Lu6MnSn2 (P-62m) by r²SCAN -> E$_{f}$ -0.44 eV atom⁻¹
tetragonal KLuAgTe$_{4}$ (P4/nmm) by r2SCAN+rVV10 -> E$_{f}$ -0.86 eV atom⁻¹